Computed values

- ordered Si0.5Ge0.25Sn0.25 (P3m1, No. 156), Bi dopant on a Sn site (next to 3 Ge and 1 Si), substituted fraction x = 1/12: WC (remark: doubtful: it includes the strain energy of another functional's geometry) substitution energy 0.82 eV
- CuAs7PS7Br (P21/c), Se substituting for Br, 1 in 4: r2SCAN+D3(BJ) substitution energy 1.90 eV
- Au1 Cu1 In1 Pt1 (I-4m2, No. 119), Mn dopant on a Pt site, substituted fraction x = 1/8: r2SCAN+rVV10 (remark: doubtful: it includes the strain energy of another functional's geometry) substitution energy 0.72 eV
- Cd1 S3 Zn2 (Cm, No. 8), In dopant on a Cd site (site 2 of 2), substituted fraction x = 1/6: HSE06 (remark: doubtful: it includes the strain energy of another functional's geometry) substitution energy 1.49 eV
- Pd6Ge2Sb (P31m), Ga substituting for Sb, 1 in 6: r2SCAN+rVV10 (remark: doubtful) substitution energy -1.00 eV
- Al2 Ge1 Se1 (I-42d, No. 122), S dopant on a Se site, substituted fraction x = 1/10: MACE-MPA-0 (machine-learned potential) substitution energy -0.30 eV
- O4 Sc2 Sr1 (Fd-3m, No. 227), Hg dopant on a Sc site, substituted fraction x = 1/8: optB88-vdW (remark: doubtful: it includes the strain energy of another functional's geometry) substitution energy 9.29 eV
- theta-TaN, As dopant on a Ta site, substituted fraction x = 1/18: optB88-vdW (remark: doubtful: it includes the strain energy of another functional's geometry) substitution energy 5.28 eV
- ordered In0.5Al0.5N (Cm, No. 8), Zn dopant on an Al site (site 2 of 3), substituted fraction x = 1/8: PBEsol substitution energy 4.03 eV
- In1 Nb3 (Pm-3n, No. 223), Ag dopant on an In site, substituted fraction x = 1/8: PET-OMat-S (machine-learned potential) substitution energy 0.81 eV
- B2 N1 P1 (Pmc21, No. 26), S dopant on a P site, substituted fraction x = 1/16: PBEsol (remark: doubtful: the cell isn't fully relaxed) substitution energy 1.35 eV
- Nb3S4 (P-3m1), Sb substituting for Nb (site 1 of 2), 1 in 12: r2SCAN+D3(BJ) substitution energy 4.73 eV
- HfZr2S6 (R-3), Nb substituting for Hf, 1 in 4: optPBE-vdW (remark: doubtful: it includes the strain energy of another functional's geometry) substitution energy 2.25 eV
- Sc6 Si1 Sn2 (P31m, No. 157), Nb dopant on a Sc site (12-fold site), substituted fraction x = 1/18: HSE06 substitution energy 0.52 eV
- Al1 Ga2 Sb3 (P31m, No. 157), Bi dopant on a Sb site (next to 4 Ga), substituted fraction x = 1/18: HSE06 (remark: doubtful: it includes the strain energy of another functional's geometry) substitution energy 0.46 eV
- K1 Li1 S1 (P63/mmc, No. 194), Bi dopant on a S site, substituted fraction x = 1/8: PBEsol substitution energy 3.71 eV